Computed values

bond scission in HCOOH* to give HCO* and OH* on Mo(110) with a pre-existing CO adlayer of density 10.7 nm⁻², slab area 1.12 × 10⁻¹⁴ cm² per cell by rev-vdW-DF2 (remark: the barrier may be too high, as the path starts above the reactants' lowest state) => r(C···O) of the scissile bond in the transition structure 1.88 Å, ν‡ (magnitude of the imaginary frequency, fixed slab) 204 cm⁻¹, net adsorbate charge at the transition state from Bader analysis -0.93 e, zero-point vibrational energy correction to the forward reaction barrier -0.10 eV
CCO* → C2* + O* on η2-CuAl(001) (Al/Cu-terminated, axis convention b < c < a) by rev-vdW-DF2 (remark: the surface itself rearranges) => r(C···O) of the scissile bond in the transition structure 1.77 Å, ν‡ (magnitude of the imaginary frequency, fixed slab) 375 cm⁻¹, net adsorbate charge at the transition state from Bader analysis -3.02 e, zero-point vibrational energy correction to the forward reaction barrier -0.06 eV
HCO* → CH* + O* over the clean Al-terminated D023-ZrAl3(110) surface by rev-vdW-DF2 => r(C···O) of the scissile bond in the transition structure 1.80 Å, ν‡ (magnitude of the imaginary frequency, fixed slab) 297 cm⁻¹, net adsorbate charge at the transition state from Bader analysis -2.37 e, zero-point vibrational energy correction to the forward reaction barrier -0.07 eV
the reaction CH3OH* → CH3* + OH* on Ru(10-15) precovered with 1.8 (Cp) per nm², 1.69 nm² cell by rev-vdW-DF2 => r(C···O) of the scissile bond in the transition structure 1.96 Å, ν‡ (magnitude of the imaginary frequency, fixed slab) 587 cm⁻¹, net adsorbate charge at the transition state from Bader analysis -0.27 e, zero-point vibrational energy correction to the forward reaction barrier -0.11 eV
surface reaction CHOH_ads → CH_ads + OH_ads on NiAl(100), Al termination by rev-vdW-DF2 => r(C···O) of the scissile bond in the transition structure 1.74 Å, ν‡ (magnitude of the imaginary frequency, fixed slab) 167 cm⁻¹, net adsorbate charge at the transition state from Bader analysis -1.76 e, zero-point vibrational energy correction to the forward reaction barrier -0.05 eV